Computed values

When a C atom (bonded to O and 3 C; one of 4 alike) of intact adsorbed Hf(OtBu)4 on monoclinic HfO2(-111) hydroxylated to 2.3 bridged and 2.3 terminal OH groups/nm² (coverage = 0.57/nm2) is calculated with r²SCAN on r²SCAN+rVV10 geometries, the Bader charge of C (ground state) is 0.49 e, the Bader charge of C (with the core hole, counting its charge) is -0.55 e, the adsorbate's gain of Bader electrons with the core hole (which overstates the charge transfer) is 0.15 and the range of the initial-state C 1s shifts over the like atoms (highest less lowest) is 0.37 eV.
When TiAl (P4/mmm) (L1₀, constrained uniaxial strain normal to (100), lateral strains zero) is calculated with DFT (r2SCAN) (remark: run without spin, though a magnetic state lies lower at the highest stress), the lowest phonon frequency (over a small supercell's wavevectors without the translations, negative if imaginary, at 12% tensile strain) is 2.45 THz and the lowest phonon frequency (over a small supercell's wavevectors without the translations, negative if imaginary, at 18% tensile strain) is 1.99 THz.
We ran optB88-vdW on rev-vdW-DF2 geometries on an ordered monolayer of the phosphonic acid C10H6F17O3P (R-PO(OH)2 → RPO3* + H2, R = 1H,1H,2H,2H-perfluorodecyl) on (111) face of bare silver (remark: this kind of calculation missed its lab check) and found that its packing density with the lowest energy per molecule (out of 2.32, 2.78 and 3.47) is 3.47 molecules/nm².
We ran HSE06 ΔSCF on r²SCAN+rVV10 geometries on a Ta atom (in F5Ta; bonded to 5 F, and to Cl of the surface) of reacted TaF5 (turned into ClF5Ta (with Cl from the slab, on Si)) on Si(100)-(2×1), with one Cl on each dimer atom (coverage 0.85 per nm²) (remark: its lab check passed, but had no case like this; its calibration, in a metal, may not carry over; other products may be lower; less sure, as electrons probably drifted into a level that the hole pulls down; less sure for a transition metal in a compound) and found that its core-level Ta 4f7/2 binding energy (from the vacuum level of the adsorbate-free surface, calibrated to one measured line) is 33.62 eV.
We ran PBE0-D3(BJ)/SMD//B3LYP-D4 on cleavage of Si-O in Si(OH)3-OB(OH)2 (cluster model for borosilicate glass) by HF alongside H3PO4, in water (3 more waters included explicitly, 1 mol dm⁻³ etchant with its components already associated, proceeds associatively) (remark: this method missed its lab check; in ωB97M-V/SMD it lies below a neighboring minimum, so is no barrier from that side) and found that its Gibbs energy of the third transition state relative to the separated reactants (H transfer, 25 °C) is 11.4 kJ/mol and its Gibbs energy of the fourth transition state relative to the separated reactants (Si-O breaks, 25 °C) is 18.9 kJ/mol.
We ran r²SCAN+rVV10 on an isolated Cu adatom at a close-packed step edge of Au(100) (remark: this method missed its lab check on metal adatoms) and found that its adsorption energy at the step's foot, from the free atom (negative if bound) is -3.788 eV.
We ran r²SCAN+rVV10//rev-vdW-DF2 on CH3OH adsorbed on the (0001) surface of ruthenium precovered with 1.3 dmpd per nm² (1.59 nm² cell, dmpd: 2,4-dimethylpentadienyl) (remark: the same calculation in rev-vdW-DF2 missed its lab check on clean surfaces; the clean surface's cell may differ in width) and found that its change in adsorption energy from the clean surface (positive if weaker) is 0.12 eV.
When a Zn atom (bonded to 4 O; 3.02 Å from the defect) at an O vacancy holding one H (charge +1; as H on metal; the missing O was bonded to 3 Ga; nearest metals Ga at 1.8 Å, Ga at 1.9 Å, Ga at 2.5 Å, Zn at 3.4 Å and Zn at 3.6 Å) in amorphous Ga-Zn oxide (Ga:Zn = 1:2) is calculated with DFT (r2SCAN) (remark: such values missed their lab check; a learned potential made the glass; includes a lasting rearrangement of the glass), the quadrupole coupling C_Q of ⁶⁷Zn is 11.4 MHz and the field-gradient asymmetry η is 0.86.
When the band of the Al-O stretch of OH bonded to two Al (mixed with the bend of OH bonded to two Al; 2 modes per cell) at the reacting site before the step O-H* + O-Hf(OH)3* → (O)2Hf(OH)2* + H2O (earlier: HfCl4 binds at O-H and loses Cl as HCl, then H2O replaces the grafted group's Cl with OH, releasing HCl (three times)) on hydroxylated α-Al2O3(0001), with 15.3 bridging OH per nm² (1.4 nm² cell) is calculated with r²SCAN+rVV10 (remark: such values missed their lab check in r2SCAN+rVV10; less sure, as it couples to atoms that were held), the harmonic wavenumber (intensity-weighted mean) is 701 cm-1 and the harmonic wavenumber with D in place of H is 672 cm-1.
We ran DFT (r2SCAN) on Ga substituting for Al at the Σ7 (321)[-111] symmetric tilt grain boundary in fcc Al (one Ga atom per 0.30 nm² of boundary, pulled along its normal at 0 K with the lateral lattice held, 52-site bicrystal 4.9 Å across at its narrowest with boundaries 14 Å apart, strain counted from the clean bicrystal's length) (remark: not fully relaxed) and found that its radius of the largest void, to the nearest nucleus (at 27% strain) is 3.2 Å and its largest lateral slip between neighbouring atoms (at 27% strain) is 2.4 Å.
When a surface N atom (bonded to 3 Al, and to Hf of the adsorbate; level with the adsorbate-free surface's top heavy atom) beside intact adsorbed Hf(NEtMe)4 on pristine AlN(10-10) (coverage = 0.59/nm2) is calculated with r²SCAN on r²SCAN+rVV10 geometries (remark: partly dissociated, with a bond stretched by over 18%; at best metastable, as a reacted form is lower), the Bader charge of N (ground state) is -2.23 e and the Bader charge of N (with the core hole, counting its charge) is -1.68 e.
We ran r²SCAN+rVV10 on an adsorbed Al2 cluster on the basal plane of monolayer 1T-HfS2 (most stable cluster geometry obtained, surface reaction not included) (remark: this method missed its lab check) and found that its binding energy per atom against isolated adatoms (positive if bound) is -0.07 eV, its energy to detach one atom as an isolated adatom is -0.14 eV, its energy per atom relative to the bulk metal is 1.43 eV and its binding energy per atom against free atoms (positive if bound) is 2.31 eV.
When the surface reaction N2H4(ads) + F(ads) → NH2NH(ads) + HF(ads) on Rh(111) bearing 9.9 preadsorbed F per nm² (supercell area of 1.01 nm²) is calculated with rev-vdW-DF2 (remark: this method missed its lab check on clean surfaces' barriers; an adsorbed state may be short-lived), the reverse activation barrier from the separately adsorbed products is 0.77 eV.
When an In atom (bonded to 5 O; to 6 O without the defect; 2.50 Å from the defect) at an O vacancy (charge +2; the missing O was bonded to 3 In and 1 Zn; nearest metals In at 2.2 Å, Zn at 2.4 Å, In at 2.4 Å, In at 2.5 Å and Zn at 2.8 Å) in amorphous In-Ga-Zn-O (In:Ga:Zn = 2:1:3) is calculated with HSE06 on r²SCAN geometries (remark: such values missed their lab check, which had only other elements; a learned potential made the glass), the quadrupole coupling C_Q of ¹¹⁵In is 200 MHz.
We ran r²SCAN+rVV10//rev-vdW-DF2 on SiH2Cl2* → SiHCl2* + H* on CsCl-type RuSi(110), Ru/Si termination, 16.5 Ru per nm² precoverage (supercell area of 0.97 nm²) (remark: the same calculation in rev-vdW-DF2 missed its lab check on clean surfaces' barriers; the program warned about an electronic state; an adsorbed state may be short-lived; it may split as it lands; the surface itself rearranges; no saddle was found on the path; further bonds break past the saddle) and found that its energy of the proposed path's top above the adsorbed reactant is 0.12 eV.
We ran DD-RSH-CAM on Pd on Mg's site in Mg3CdTe4 (P-43m) (an ordered alloy) and found that its highest stable charge is 1 e and its lowest stable charge is -2 e.
We ran HSE06 on r²SCAN geometries on AlSb (F-43m) with O replacing 3.12% of the Sb atoms (5.4×10²⁰ cm⁻³) (periodic neutral dopants, r2SCAN+rVV10 lattice of the undoped material, dopant site symmetry 3m, SOC not included) (remark: not checked against measurements) and found that its theoretical mean energy of the minority-spin impurity band in the gap (above the valence band edge) is 1.25 eV, its theoretical bottom of the minority-spin impurity band in the gap (above the valence band edge) is 0.81 eV, its theoretical top of the minority-spin impurity band in the gap (above the valence band edge) is 1.35 eV, its filling of the minority-spin impurity band in the gap is 0.0 %, its share on O of the minority-spin impurity band in the gap is 7 % and its share on O's neighbors of the minority-spin impurity band in the gap is 24 %.
We ran transition-state theory with Eckart tunneling on CCSD(T)//ωB97X-D3(BJ) on the formation of MoCl3 and SiCl4 from MoCl4 and SiCl3 via gas-phase abstraction (remark: not checked against measurements; overstated, as the saddle lies below the reactants; its basis overbinds saddles with such heavy atoms, so the barrier is probably too low) and found that its log10 of the rate constant in cm³ molecule⁻¹ s⁻¹ (100 °C, high-pressure limit) is -14.0, its log10 of the rate constant in cm³ molecule⁻¹ s⁻¹ (200 °C, high-pressure limit) is -14.3, its log10 of the rate constant in cm³ molecule⁻¹ s⁻¹ (300 °C, high-pressure limit) is -14.5 and its log10 of the rate constant in cm³ molecule⁻¹ s⁻¹ (400 °C, high-pressure limit) is -14.6.
When the band of the bend of OH bonded to Si (mixed with the torsion of OH bonded to Si; the lower in wavenumber of 2 such; one mode per cell) at the reacting site after the step O-HfI3* + NH3 → O-HfI2(NH2)* + HI (earlier: HfI4 binds at O-H and loses I as HI) on α-cristobalite SiO2(101) with a single-silanol density of 4.9 nm⁻² (1.6 nm² surface cell) is calculated with r²SCAN+rVV10 (remark: such values missed their lab check in r2SCAN+rVV10; the product may have lower forms), the harmonic wavenumber is 862 cm-1.
When Ti2AlN (P63/mmc) (MAX-phase structure under uniaxial tensile stress along [2-1-10], lateral and shear stresses relaxed to zero) is calculated with DFT (r2SCAN), the transverse strain (perpendicular to the load and to [0001], at 15% tensile strain) is -1.9 % and the transverse strain (perpendicular to the load and to [0001], at 17.5% tensile strain) is -2.4 %.
We ran r²SCAN on HSE06 geometries on the N–Ga complex (N_O–Ga_Mg) in MgO (charge -1, spin 1/2, about C4v symmetry, nucleus: O with 5 Mg at 1.97 to 2.08 Å, 2.49 Å from the atom with the most spin) (remark: this charge is never the stable one; in a test radical the isotropic part was over 25% off the all-electron value) and found that its isotropic ¹⁷O hyperfine coupling a is -156 MHz and its axial ¹⁷O hyperfine coupling b (A∥ = a + 2b) is -14.2 MHz.
When CH2C* dissociation to CHC* + H* on the Ti5Si3(0001) surface exposing both Si and Ti is calculated with harmonic transition-state theory on rev-vdW-DF2 (remark: this method missed its lab check on barriers; the program warned about an electronic state; an adsorbed atom has sunk below the surface), the log10 of the forward rate constant in s⁻¹ (200 °C) is 8.0, the log10 of the forward rate constant in s⁻¹ (300 °C) is 8.9 and the log10 of the forward rate constant in s⁻¹ (400 °C) is 9.5.
When Ir(1,5-cyclooctadiene)* → Ir(cyclo[CH2CH2CHCHCH2CHCHCH])* + H* on the Ir(100) surface (cod: 1,5-cyclooctadiene) is calculated with harmonic transition-state theory on rev-vdW-DF2 (remark: this method missed its lab check on barriers), the log10 of the forward rate constant in s⁻¹ (200 °C) is 4.3, the log10 of the forward rate constant in s⁻¹ (300 °C) is 5.8, the log10 of the forward rate constant in s⁻¹ (400 °C) is 6.9 and the log10 of the backward rate constant in s⁻¹ (300 °C, per site at unit coverages) is 4.1.
When the Y–Y complex (Y_La–Y_La) in A-type La2O3 (charge +1, spin 1/2, about Cs symmetry, nucleus: O with 2 Y at 2.28 Å, 1 O at 2.36 Å and 2 La at 2.50 to 2.74 Å, 2.36 Å from the atom with the most spin) is calculated with r²SCAN on HSE06 geometries (remark: in a test radical the isotropic part was over 25% off the all-electron value), the isotropic ¹⁷O hyperfine coupling a is -70.1 MHz and the axial ¹⁷O hyperfine coupling b (A∥ = a + 2b) is -59.5 MHz.